First-principles data

Formula & Space group & Method & Volume [Å^3/atom] \\
\hline
LaInOSe2 & #39 & r2SCAN & 23.2 \\